Q: What does r2SCAN-D4//ωB97X-D3(BJ) give for the oxidative addition Co(CH2CHCH2)(CO)2(g) + SiH4(g) → CoH(CH2CHCH2)(SiH3)(CO)2(g) (remark: the same calculation in ωB97M-V missed its lab check on transition metals' reaction enthalpies; the bond is only partly broken in the product)?
A: The 298 K reaction enthalpy is -43.5 kJ mol⁻¹.